Computed values

the strontium plutonium iodide SrPuI₄ (space group C2/m) was studied in r2SCAN+rVV10, where its ωp equals 0.29 eV, its RMS Fermi velocity equals 1.60 ×10⁵ m/s, its plasma frequency along the direction where it is lowest equals 0.13 eV, its ħω_p (max) equals 0.44 eV, its best-axis ρλ equals 590 ×10⁻¹⁶ Ω m² and its spin polarisation of the current equals 100 %. the magnesium nickel boride MgNi₁₂B₅ (space group Immm) was studied in r2SCAN meta-GGA, where its ωp equals 2.26 eV, its RMS Fermi velocity equals 2.07 ×10⁵ m/s, its product of resistivity and mean free path equals 22.0 ×10⁻¹⁶ Ω m², its plasma frequency along the direction where it is lowest equals 1.98 eV, its ħω_p (max) equals 2.42 eV and its best-axis ρλ equals 19.5 ×10⁻¹⁶ Ω m². Within r2SCAN meta-GGA, the Ca-Mg-Ag-In compound CaMgAg₄In₂ (space group R-3m) is found to have an ωp of 6.07 eV, an RMS Fermi velocity of 9.00 ×10⁵ m/s, a product of resistivity and mean free path of 13.2 ×10⁻¹⁶ Ω m², a plasma frequency along the direction where it is lowest of 5.67 eV, a ħω_p (max) of 6.26 eV and a best-axis ρλ of 12.5 ×10⁻¹⁶ Ω m². Within r2SCAN meta-GGA, the Ag-Zn-Al compound AgZn₂Al (space group Pmmm) is found to have an ωp of 7.56 eV, an RMS Fermi velocity of 11.5 ×10⁵ m/s, a product of resistivity and mean free path of 10.6 ×10⁻¹⁶ Ω m², a plasma frequency along the direction where it is lowest of 6.64 eV, a ħω_p (max) of 8.13 eV and a best-axis ρλ of 9.31 ×10⁻¹⁶ Ω m².